1. Ge₂Pt₃SiTi₃ (Imm2), +1.6% biaxial strain in the (001) plane: r2SCAN hole mass (harmonic mean over directions) 0.651 m_e, energy relative to the unstrained cell 5.504 meV/atom, mean in-plane stress, positive in tension 3.258 GPa
2. C₁₈H₁₂N₂Te₂ (C2): r2SCAN+D3(BJ) hole mass (harmonic mean over directions) 2.555 m_e
3. BP (P6₃/mmc), +1.5% biaxial strain in the (0001) plane: r2SCAN+rVV10 hole mass (harmonic mean over directions) 0.380 m_e, energy relative to the unstrained cell 11.44 meV/atom, mean in-plane stress, positive in tension 6.846 GPa
4. BiNbO₆Pb₂ (C2/m): r2SCAN hole mass (harmonic mean over directions) 0.490 m_e, median energy of the optical transitions 5.625 eV
5. In3Ga5Se5S3 (P3m1), +1.5% biaxial strain in the (0001) plane, other dimensions held: r2SCAN+D3(BJ) hole mass (harmonic mean over directions) 0.367 m_e, energy relative to the unstrained cell 3.888 meV/atom, mean in-plane stress, positive in tension 1.712 GPa
6. K3InH2F4 (C2/m): r2SCAN+rVV10 hole mass (harmonic mean over directions) 2.382 m_e
7. B₂S₄Sr (R3̄), +3% biaxial strain in the (0001) plane: PBEsol hole mass (harmonic mean over directions) 1.516 m_e, energy relative to the unstrained cell 10.59 meV/atom, mean in-plane stress, positive in tension 2.665 GPa
8. As₂BaZn₂ (P3̄m1), -2% biaxial strain in the (0001) plane: PBEsol (remark: doubtful: the gap is so narrow that the bands may be inverted) hole mass (harmonic mean over directions) 0.134 m_e
9. As2STe2 (R-3m): TM hole mass (harmonic mean over directions) 0.321 m_e
10. La₂NiO₆Zr (R3̄): PBEsol (remark: not the ground state; doubtful) hole mass (harmonic mean over directions) 1.003 m_e
11. Al₆Si₅ (R3̄c), at 20 GPa: r2SCAN hole mass (harmonic mean over directions) 0.348 m_e
12. F₆Sr₂Zn (I4/mmm): LDA (remark: doubtful) hole mass (harmonic mean over directions) 4.629 m_e
13. AgAl₂AuO₄ (C2): r2SCAN+D3(BJ) (remark: doubtful) hole mass (harmonic mean over directions) 1.877 m_e
14. C₂H₅F₆N₂Bi (P2₁/c), on the lattice of C2H5F6N2Sb: LDA (remark: doubtful) hole mass (harmonic mean over directions) 7.816 m_e
15. Cl₂GaI₂Y (P1̄), +1% biaxial strain in the (001) plane: vdW-DF hole mass (harmonic mean over directions) 0.794 m_e
16. C8H6I4 (P-1), at 3 GPa: rVV10 hole mass (harmonic mean over directions) 0.836 m_e
17. Pb5Ge3O8 (I4mm): r2SCAN hole mass (harmonic mean over directions) 1.536 m_e, median energy of the optical transitions 5.219 eV
18. BiCa₂NaO₅ (Immm): LDA (remark: doubtful) hole mass (harmonic mean over directions) 1.949 m_e
19. SiSn (P3m1): PBEsol hole mass (harmonic mean over directions) 0.101 m_e
20. CdMgSe₆Zn₄ (P3m1), -2.25% uniaxial strain along [1-100]: MS-PBEl hole mass (harmonic mean over directions) 0.422 m_e
21. GeSeSnTe (P6₃mc): GLLB-SC hole mass (harmonic mean over directions) 0.517 m_e
22. Ca₂MnO₃ (Immm), +2.4% uniaxial strain along [010]: LDA (remark: doubtful) hole mass (harmonic mean over directions) 5.988 m_e
23. Au₂S₄W (I4̄2m): r2SCAN-L hole mass (harmonic mean over directions) 0.662 m_e
24. Al₂InN₄Y (P3m1): mBJ hole mass (harmonic mean over directions) 0.676 m_e
25. Ruddlesden–Popper Ba₃Hf₂S₇ (I4/mmm), +2.4% shear strain between [110] and [001]: r2SCAN hole mass (harmonic mean over directions) 0.814 m_e, energy relative to the unstrained cell 1.283 meV/atom, shear stress 0.650 GPa
26. CrF₄Pb (C2/m): optPBE-vdW hole mass (harmonic mean over directions) 3.949 m_e, largest spin moment on one atom 3.630 μB
27. C₃₀H₂₀ (P1̄): HISS (remark: doubtful) hole mass (harmonic mean over directions) 8.225 m_e
28. CaHfO₆Sc₂ (P4/mmm): r2SCAN (remark: doubtful) hole mass (harmonic mean over directions) 1.040 m_e
29. LaLuO₈V₂ (I4̄m2), -1.6% biaxial strain in the (100) plane: r2SCAN (remark: doubtful) hole mass (harmonic mean over directions) 1.520 m_e
30. LiTaPtZn (F-43m): LDA (VWN) hole mass (harmonic mean over directions) 0.294 m_e
31. CoI₃ (C2/m): GLLB-SC (remark: doubtful) hole mass (harmonic mean over directions) 0.757 m_e
32. O₆Pb₂SnTi (Fm3̄m), +1.5% biaxial strain in the (001) plane: r2SCAN hole mass (harmonic mean over directions) 0.530 m_e, energy relative to the unstrained cell 5.336 meV/atom, mean in-plane stress, positive in tension 4.602 GPa